Calculated properties

Q: What does PET-MAD-S 1.6 (machine-learned potential) give for Cs2TiI6 (Fm-3m)?
A: The volume is 43.0 Å³ per atom.

Task: estimate the r2SCAN result for CoGe2 (Cmce, orthorhombic) (+1% [100] uniaxial strain).
Answer: volume 14.2 Å³ per atom

Q: What does r2SCAN+D3(BJ) give for ordered Hf0.4Zr0.6Se0.8Te1.2 (Cm, monoclinic)?
A: The volume is 28.9 Å³ per atom.

Q: What does PBEsol give for Ir6TiV (P-6m2, hexagonal) (at 20 gigapascals)?
A: The volume is 13.1 Å³ per atom.